{"compound": "titanium aluminide (TiAl)", "space_group": "P4/mmm", "system": "point defect Cl_i, most stable site, Cl next to 1 Al and 4 Ti, host Al displaced off the lattice sites, Cl taken from HCl with release of H2", "method": "r2SCAN+rVV10 on rescaled r2SCAN geometries", "remark": "not checked against measurements; run without spin, though r2SCAN would give the crystal moments", "solution energy without ZPE correction [eV]": 2.88, "impurity solution energy after r2SCAN zero-point correction [eV]": 2.90}
{"compound": "cubic yttrium oxide", "system": "point defect Si_Y, charge +2, spin 1/2, on the Y site with 6 O at a mean 2.28 Å, about C1 symmetry, nucleus: Y with 6 O at 2.21 to 2.53 Å, 2.34 Å from the atom with the most spin", "method": "HSE06", "remark": "the isotropic part lacks core polarization", "smallest-magnitude principal value of the ⁸⁹Y hyperfine tensor [MHz]": 5.18, "intermediate-magnitude principal component of A(⁸⁹Y) [MHz]": 5.41, "⁸⁹Y principal hyperfine coupling constant (largest in magnitude) [MHz]": 5.70}
{"compound": "reaction Ti(CH3CH(CH3)O)2N* → Ti(CH3CH(CH3)O)N* + CH3CH(CH3)O* on N/Ti-terminated TiN(100)", "method": "rev-vdW-DF2", "remark": "this method puts whole depositions too far uphill", "ΔE of reaction with adsorbates at infinite separation [eV]": 1.47}
{"compound": "amorphous Ga2O3", "system": "O atom (neighbours Ga at 1.79 Å (which has 3 O), Ga at 1.90 Å (5 O), Ga at 2.21 Å (5 O); 2.64 Å from the defect) at an O vacancy with one H 2.1 Å away (charge 0; as H on metal; the missing O was bonded to 3 Ga; the metals nearest to the vacant site are Ga at 1.1 Å, Ga at 1.8 Å, Ga at 3.0 Å, Ga at 3.5 Å and Ga at 3.7 Å)", "method": "LAK on r2SCAN geometries", "remark": "not checked against measurements; a learned potential made the glass; this form is never the stable one in HSE06", "A_iso(¹⁷O) [MHz]": -39.8, "¹⁷O hyperfine coupling Axx (smallest-magnitude principal value) [MHz]": -21.6, "¹⁷O hyperfine coupling Ayy (intermediate-magnitude principal value) [MHz]": -23.0, "oxygen-17 principal hyperfine parameter A of largest magnitude [MHz]": -74.8}
{"compound": "the aqueous cleavage of the Si-O bond of Si(CH3)3-OH (a cluster model of a low-k organosilicate) by water (helped by H3PO4)", "system": "3 further explicit waters, etchant at 1 mol/L, associative path", "method": "PBE0-D3(BJ)/SMD//B3LYP-D4", "remark": "this method missed its lab check; the change with temperature is unreliable", "base-10 logarithm of the per-bond Eyring rate in s⁻¹ at 80 °C and an etchant concentration of 1 mol L⁻¹": -0.5, "base-10 logarithm of the per-bond Eyring rate in s⁻¹ at 160 °C and an etchant concentration of 1 mol L⁻¹": 0.3}
{"compound": "Cr_i in a-SiCN:H ([H] = 39 at.%)", "system": "charge 0, mean over cells", "method": "r2SCAN", "remark": "the glass is a bond-switching model", "Q_Bader(Cr) at the initial minimum of the migration path [e]": 1.03, "initial-state total magnetic moment for migration [Bohr magnetons]": 4, "Cr nearest-neighbor distance before migration [Å]": 1.90, "elastic strain energy of the glass network at the start of migration [eV]": 3.75}
{"compound": "Al8Mo3", "space_group": "C2/m", "system": "O_i-V_Mo pair, vacancy on the 2a Mo site, cell with β = 101°", "method": "RPBE + defect scattering theory", "remark": "not checked against measurements; only the initial slope, as a whole at.% may add far less", "Δρ0,avg/c in the dilute limit [μΩ cm per at.%]": 323}
{"compound": "hydroxylated α-cristobalite SiO2(101) (single silanols, 4.9 OH/nm²)", "system": "band of the symmetric Si-Cl stretch of Cl bonded to Si (one mode per cell) at the reacting site after the step O-SiMe3* + SiCl4 → O-SiCl3* + SiMe3Cl (earlier: SiMe3(NMe2) binds at O-H and loses NMe2 as HNMe2), 1.6 nm² cell", "method": "rev-vdW-DF2", "remark": "not checked against measurements; the product may have lower forms; less sure, as it couples to atoms that were held", "integrated IR absorption intensity per cell, polarised along the surface normal [km/mol]": 33}
{"compound": "gallium antimonide (GaSb)", "system": "point defect V_Ga, net spin 1 μB at charge -2 and 0 μB at charge -3", "method": "HSE06", "remark": "from an extrapolated curve; such barriers missed their lab check, and real ones can be far lower", "classical barrier to hole trapping by the defect in charge state -3, from configuration-coordinate curves [eV]": 0.87}
{"compound": "Si(100)-(2×1), with one H on each dimer atom", "system": "band of the symmetric C-H stretch of CH2 bonded to C and N (3 modes per cell) at the reacting site after the step Si-H* + Hf(NEt2)4 → Si-Hf(NEt2)3* + HNEt2, 1.2 nm² cell", "method": "rev-vdW-DF2", "remark": "not checked against measurements; the product may have lower forms", "integrated IR absorption intensity per cell, polarised along the surface normal [km/mol]": 12}
{"compound": "Ti2AlN", "space_group": "P6_3/mmc", "system": "point defect Mn_Ti", "method": "RPBE on r2SCAN geometries", "remark": "not checked against measurements", "Mn impurity formation energy, referenced to bulk Mn and bulk Ti [eV]": 1.81}
{"compound": "gallium arsenide (GaAs)", "system": "point defect Pt_Ga, charge +1, spin 1, about Cs symmetry, nucleus: As with 4 Ga at 2.45 to 2.46 Å, 6.2 Å from the atom with the most spin, mean of 2 alike, the lower in isotropic coupling's size of 2 such", "method": "HSE06", "remark": "the ground state is unsure; sensitive to the k-mesh; the isotropic part lacks core polarization; in a test radical the isotropic part was over 25% off the all-electron value", "⁷⁵As hyperfine principal component A1 (ordered by increasing magnitude) [MHz]": 4.28, "principal HFCC A(⁷⁵As), intermediate in magnitude [MHz]": 4.77, "largest-magnitude principal value of the ⁷⁵As hyperfine tensor [MHz]": 26.7}
{"compound": "yttrium aluminum garnet (YAG)", "system": "vanadium incorporated on the aluminum sublattice, on the 16a site with 6 O neighbours at a mean 1.92 Å", "method": "HSE06", "remark": "this method missed its lab check on levels", "ZPL of the conduction-band-to-defect transition (initial charge state +1) [eV]": 3.52, "relaxation energy for electron capture in charge state +1 [eV]": 1.13, "mean phonon energy ħω for electron capture at q = +1 [meV]": 88, "lower limit on the Huang–Rhys factor for electron capture by a center of charge +1": 12.9, "classical electron capture barrier for charge state +1 [eV]": 1.27, "Eem (radiative e⁻ capture, initial charge +1) [eV]": 2.39}
{"compound": "the reaction AlH(CH3)2Cl* → AlH(CH3)2* + Cl* on Al-terminated NiAl(100)", "method": "harmonic transition-state theory on RPBE//rev-vdW-DF2", "remark": "a bond is so stretched that an adsorbate may be little more than its pieces", "base-10 logarithm of the forward reaction rate constant in s⁻¹ at 200 °C": 9.5, "base-10 logarithm of the forward reaction rate constant in s⁻¹ at 300 °C": 10.0, "base-10 logarithm of the forward reaction rate constant in s⁻¹ at 400 °C": 10.3}
{"compound": "amorphous Ga-Zn-O with Ga:Zn = 2:1", "system": "Ga atom (bonded to 4 O; 3.27 Å from the defect) at an O vacancy (charge +2; the missing O was bonded to 2 Ga and 1 Zn; nearest metals Zn at 2.4 Å, Ga at 2.5 Å, Ga at 2.8 Å, Ga at 2.9 Å and Zn at 3.3 Å)", "method": "r2SCAN", "remark": "such values missed their lab check; a learned potential made the glass", "⁷¹Ga quadrupole coupling C_Q (eQV_zz/h) [MHz]": -13.8, "asymmetry parameter of the nuclear quadrupole interaction": 0.43}
{"compound": "wurtzite AlN", "space_group": "P63mc", "system": "C on N's site next to C on N's site, charge -1, spin 1/2, about Cs symmetry, nucleus: Al with 3 N at 1.89 to 1.92 Å and 1 C at 1.92 Å, 1.92 Å from the atom with the most spin, mean of 2 alike", "method": "r2SCAN on HSE06 geometries", "remark": "the isotropic part lacks core polarization", "a_iso(²⁷Al) [MHz]": 7.26, "²⁷Al anisotropic hyperfine constant b (A∥ = a + 2b) [MHz]": 4.50}
{"compound": "amorphous In-Ga-Zn-O (In:Ga:Zn = 2:1:3)", "system": "Zn atom (bonded to 4 O; 3.08 Å from the defect) at an O vacancy holding one H (charge -1; as H on metal; the missing O was bonded to 2 In and 2 Zn; nearest metals Zn at 1.5 Å, In at 1.7 Å, Zn at 2.1 Å, In at 2.5 Å and In at 3.5 Å)", "method": "LAK on r2SCAN geometries", "remark": "such values missed their lab check; a learned potential made the glass; it may ionize in a larger cell; metals trap two of the electrons, and in HSE06 such forms are almost never as stable as charge +1", "electric quadrupole interaction constant C_Q(⁶⁷Zn) [MHz]": -21.6}
{"compound": "bare Ta(110) surface", "system": "Ga atom (in C2H6Ga; bonded to 2 C, and to 4 Ta of the surface) of the adsorbed product of the step GaMe3 → GaMe2* + Me*, coverage 0.81 per nm²", "method": "r2SCAN+rVV10", "remark": "the product may have lower forms", "smallest bond length d(Ga–C) [Å]": 1.96, "longest Ga-C bond distance [Å]": 2.11, "shortest Ga–Ta bond length to the surface [Å]": 2.65, "d_max(Ga–Ta_surf) [Å]": 3.25, "vertical offset Δz from the highest non-H atom of the pre-adsorption surface [Å]": 2.2}
{"compound": "a-InGaZnO4 obtained at a quenching rate of 3 K ps⁻¹", "system": "In atom (bonded to 4 O and 1 H; to 5 O without the defect; 1.88 Å from the defect) at an O vacancy holding one H (charge +1; as H on metal; the missing O was bonded to 1 In, 1 Ga and 1 Zn; nearest metals Zn at 1.8 Å, In at 2.0 Å, Ga at 2.5 Å, Ga at 3.3 Å and In at 3.7 Å)", "method": "r2SCAN", "remark": "not checked against measurements; a learned potential made the glass; without the cell's charged background, about 0.2 eV higher per unit of positive charge; with the core hole its sign may differ", "initial-state chemical shift of the In 1s binding energy from its mean in the defect-free film [eV]": 0.72, "defect-induced initial-state shift in the In 1s binding energy of the same atom [eV]": 0.38}
{"compound": "CH2OH adsorbed on Al/Ru-terminated RuAl(110)", "method": "optB88-vdW//rev-vdW-DF2", "remark": "the same calculation in rev-vdW-DF2 missed its lab check", "formation energy relative to CH4(g), H2O(g) and H2(g) [eV]": 0.95}
{"compound": "single hydrogen atom on the (100) face of molybdenum", "method": "RPBE", "remark": "not checked against measurements", "adsorption energy relative to the free atom (negative = bound) [eV]": -2.928}
{"compound": "gaseous TiF2(NMe2)", "system": "name: (dimethylamido)difluorotitanium", "method": "G0W0@ωB97X-D3(BJ)//ωB97X-D3(BJ)", "remark": "not checked against measurements", "electron binding energy of occupied level 13, numbered downward from the highest with degenerate levels taken together [eV]": 23.4, "electron binding energy of occupied level 14, numbered downward from the highest with degenerate levels taken together [eV]": 27.8, "electron binding energy of occupied level 15, numbered downward from the highest with degenerate levels taken together [eV]": 35.0}
{"compound": "AlCpCl adsorbed on Al-terminated D023-ZrAl3(110)", "method": "rev-vdW-DF2", "shortest Al-Zr distance (adsorbate Al, surface Zr) [Å]": 2.71, "minimum Al-Al bond length between adsorbate and surface [Å]": 2.84, "shortest Cl-Al distance (adsorbate Cl, surface Al) [Å]": 2.42, "longest aluminum-carbon bond length in the adsorbate [Å]": 2.45, "maximum C-C bond length within the adsorbate [Å]": 1.45, "Al–Cl bond length in the adsorbate [Å]": 2.38}
{"compound": "the reaction CF2CCHC(CF2)O* → CFCCHC(CF2)O* + F* on Al/Cu-terminated θ-CuAl2(101)", "method": "optB88-vdW//rev-vdW-DF2", "remark": "the same calculation in rev-vdW-DF2 missed its lab check", "energy barrier for the surface reaction from the adsorbed initial state [eV]": 0.40}
{"compound": "amorphous In-Ga-Zn-O (In:Ga:Zn = 10:1:1)", "system": "Zn atom (bonded to 4 O and 1 H; to 5 O without the defect; 1.87 Å from the defect) at an O vacancy with one H 3.6 Å away (charge -1; as H on metal; the missing O was bonded to 3 In and 1 Zn; the metals nearest to the vacant site are In at 1.7 Å, In at 2.0 Å, In at 2.3 Å, In at 3.5 Å and In at 3.9 Å)", "method": "LAK on r2SCAN geometries", "remark": "such values missed their lab check; a learned potential made the glass; it may ionize in a larger cell; metals trap two of the electrons, and in HSE06 such forms are almost never as stable as charge +1", "electric quadrupole interaction constant C_Q(⁶⁷Zn) [MHz]": 12.5}
{"compound": "one Rh interstitial in carbon-doped oxide (SiCOH) with a methyl-to-Si ratio of 1/3", "system": "charge +2, mean over cells' lowest sites", "method": "r2SCAN", "remark": "the glass is a bond-switching model", "q_Bader(Rh) [e]": 1.10, "N↑ − N↓ [Bohr magnetons]": 1}
{"compound": "H elimination from adsorbed Si3H8 to adsorbed SiH3SiH2SiH2 on Si-terminated CoSi2(111) carrying 4.0 Cp/nm²", "system": "1.49 nm² cell", "method": "harmonic transition-state theory on optB88-vdW//rev-vdW-DF2", "remark": "the same calculation in rev-vdW-DF2 missed its lab check on clean surfaces' barriers; the layer has a lower arrangement that the search missed", "base-10 logarithm of the forward reaction rate constant in s⁻¹ at 200 °C": -1.5, "base-10 logarithm of the forward reaction rate constant in s⁻¹ at 300 °C": 0.8, "base-10 logarithm of the forward reaction rate constant in s⁻¹ at 400 °C": 2.5, "log10 of the reactive sticking coefficient at 300 °C, neglecting site blocking by the layer": -9.7}
{"compound": "silver (Ag)", "space_group": "Fm-3m", "system": "C bound to a monovacancy, C next to 6 Ag", "method": "r2SCAN", "nearest C–Ag separation [Å]": 2.16, "d(C–nearest occupied ideal Ag site) [Å]": 2.03, "separation between the carbon atom and the closest vacant silver lattice site [Å]": 3.5}
{"compound": "C_Si substitutional defect near the nitrided SiO2/4H-SiC(11-20) interface", "system": "6.8 Å into the 4H-SiC from interface 1, at a site bonded to 4 C", "method": "TASK", "remark": "one site in one model; shallow levels aren't counted", "stable net charge throughout the forbidden gap of the 4H polytype of SiC [e]": 0.00}
{"compound": "H2O2/Rh(111) with 1.9 acac nm⁻² preadsorbed", "system": "1.57 nm² cell, acac: acetylacetonate", "method": "r2SCAN+rVV10//rev-vdW-DF2", "remark": "the same calculation in rev-vdW-DF2 missed its lab check on clean surfaces; an adsorbed state may be short-lived; the slab's lower magnetic state isn't used", "adsorption energy ΔE_ads (exothermic negative) [eV]": -1.03}
{"compound": "amorphous In-Ga-O with In:Ga = 2:1", "system": "O atom (neighbours In at 2.06 Å (which has 6 O), In at 2.11 Å (5 O), In at 2.13 Å (7 O)), defect-free, quenched sample 3, 1 eV broadening, energy scale calibrated to ZnO's measured peak", "method": "r2SCAN with half a core hole", "remark": "not checked against measurements; a learned potential made the glass", "O K-edge absorption cross section at the 1st of 2 peaks [Mb]": 1.14, "oxygen K-edge photoabsorption cross section at peak 2 of 2 [Mb]": 0.95}
{"compound": "amorphous In-Ga-Zn-O (In:Ga:Zn = 4:1:1)", "system": "In atom (neighbours O at 2.11, 2.15, 2.25, 2.30 and 2.55 Å; H at 1.80 Å; nearest metal In at 3.15 Å; 1.8 Å from the defect) at an O vacancy holding one H (charge -1; as H on metal; the missing O was bonded to 4 In; nearest metals In at 1.9 Å, In at 1.9 Å, In at 2.2 Å, In at 2.7 Å and In at 3.9 Å)", "method": "HSE06 ΔSCF on r2SCAN geometries", "remark": "not checked against measurements; a learned potential made the glass; it may ionize in a larger cell; metals trap two of the electrons, and in HSE06 such forms are almost never as stable as charge +1; without the cell's charged background, about 0.2 eV higher per unit of positive charge", "indium 3d core-level binding energy minus its mean value in the film without defects [eV]": -0.11}